Computed values

| formula | symmetry | case | theory | result |
|---|---|---|---|---|
| LaRh₃Sb | Cmcm | - | r²SCAN | interband ε2 (3 eV) 15; interband ε2 (5 eV) 8.8 |
| Ca₂InSn | P4/mmm | - | r²SCAN | states at Fermi level with spin-orbit coupling 0.45 per eV per atom |
| AcTh2GeN5 | I4/mcm | - | r²SCAN | volume 15.1 Å³/atom |
| PbUHfO₆ | P-31c | - | r²SCAN | mean Bader basin volume (Pb) 22.6 Å³; mean Bader basin volume (U) 14.6 Å³; mean Bader basin volume (Hf) 10.3 Å³; mean Bader basin volume (O) 15.9 Å³ |
| Rb₃ScO₃ | C2/m | - | r²SCAN | electrons per atom (filled shells, Rb 4p) 6.0; band centre from the valence band top (filled shells, Rb 4p) -10.15 eV; electrons per atom (filled shells, Sc 3d) 1.4; band centre from the valence band top (filled shells, Sc 3d) -1.16 eV; electrons per atom (filled shells, O 2p) 5.2; band centre from the valence band top (filled shells, O 2p) -0.77 eV |
| Th₃PaSe₄ | I4/mmm | - | r2SCAN+rVV10 | wavelength (dip in reflectance) 450 nm; reflectance (dip in reflectance) 25 % |
| CaCu₂In₉ | I4₁/amd | - | r²SCAN | electrons per atom (filled shells, Cu 3d) 9.7; band centre from the Fermi level (filled shells, Cu 3d) -3.17 eV; electrons per atom (filled shells, In 5s) 1.2; band centre from the Fermi level (filled shells, In 5s) -5.26 eV; electrons per atom (filled shells, In 5p) 2.1; band centre from the Fermi level (filled shells, In 5p) -3.36 eV |
| La₂Mn₃IrSi₄ | P-4m2 | - | r²SCAN | net moment 0.36 μB/atom |
| NbV₂W | P4/mmm | - | r²SCAN | volume 15.1 Å³/atom |
| vanadium oxydifluoride | P1 | - | r2SCAN+U shifted to the HSE06 gap | refractive index at long wavelengths 1.83; electronic permittivity 3.35; refractive index at 589 nm 1.88; birefringence at long wavelengths 0.433; birefringence at 589 nm 0.483; Abbe number 20 |
| Hf₂Fe₂CoIrAl₂ | P-4m2 | 193Ir Mössbauer spectrum | r²SCAN | isomer shift against Ir metal (Ir) 0.85 mm/s |
| RbCr₃S₅ | C2/m | - | r²SCAN | hole mass (along b) 4.2 m_e; hole mass (at 14° from c) 4.3 m_e; hole mass (at 14° from the normal to the bc plane) 15 m_e |